Computed values

Mg2PbTe4Zn (space group Pmm2), lattice fixed to that of HgMg2ZnTe4 by GLLB-SC -> computed smallest direct gap 2.044 eV
MgHg2SSe2 (space group P3m1) by DFT-r2SCAN -> atomic volume 22 Å^3/atom